DFT results

Q: What does transition-state theory on ωB97M-V//r²SCAN+rVV10 give for the reaction [C2H2N3]* + Mo(CO)6 → [C2H2N3]Mo(CO)5* + CO at a full inhibitor layer of 1,2,4-triazole (bound by triazole + OH* → C2H2N3* + H2O; 2.7 per nm²) on amorphous Al2O3 with 7.2 OH per nm² (1.11 nm² cell, gas at 10 Pa) (remark: not checked against measurements; an unconfirmed saddle; one patch of a glass that a learned potential made; the slab has a lower form; with estimated vibrations)?
A: The base-10 logarithm of the unimolecular rate constant from the adsorbed state in s⁻¹ at 250 °C is -3.8.

Task: estimate the RPBE//rev-vdW-DF2 result for CH2C(C)CH adsorbed on Si-terminated t-MoSi2(112) (remark: the same calculation in rev-vdW-DF2 missed its lab check; the surface itself rearranges).
Answer: formation energy ΔEf with respect to gaseous CH4 and H2 5.50 eV

Q: What does ωB97M-V//ωB97X-D3(BJ) give for gaseous Ru(EtCp)Et(CO)2 (name: dicarbonyl(ethyl)(ethylcyclopentadienyl)ruthenium)?
A: The Ru 4d contribution to the hole orbital after ionisation without geometry relaxation is 43 %, the C 2p contribution to the hole orbital after ionisation without geometry relaxation is 41 %, the O 2p contribution to the hole orbital after ionisation without geometry relaxation is 10 % and the root-mean-square orbital radius r_rms of the electron removed by vertical ionization is 2.0 Å.

Task: estimate the DFT-r2SCAN result for Ge on Si's site next to O on N's site in β-Si3N4 in P63/m (charge -1, on the N site with 3 Si at 1.73 Å) (remark: such values missed their lab check).
Answer: initial-state N 1s core-level binding energy shift relative to the pristine crystal for an atom 4.3 Å from the defect center -0.48 eV